Calculated properties

Task: estimate the HISS result for MgCuInTeS2 (space group Cm).
Answer: energy of mixing from MgCuInTe3 and MgCuInS3 in the Cm structure 24.87 meV/atom

Q: What does DFT-LDA give for MgCuInTe2S (space group Cm)?
A: The energy of mixing from MgCuInTe3 and MgCuInS3 in the Cm structure is 35.40 meV/atom.